{"formula": "InGaZnO4 (amorphous)", "case": "O atom (bonded to 1 In, 1 Ga and 1 Zn; to 2 In, 1 Ga and 1 Zn without the defect; 2.57 Å from the defect) at an O vacancy holding one H (charge -1; as H on metal; the missing O was bonded to 3 In and 1 Ga; nearest metals Ga at 2.0 Å, Ga at 2.2 Å, In at 2.3 Å, In at 2.3 Å and In at 2.9 Å)", "xc": "LAK on r2SCAN geometries", "remark": "such values missed their lab check; a learned potential made the glass; metals trap two of the electrons, and in HSE06 such forms are almost never as stable as charge +1; includes a lasting rearrangement of the glass", "quadrupole coupling C_Q of ¹⁷O [MHz]": 4.69}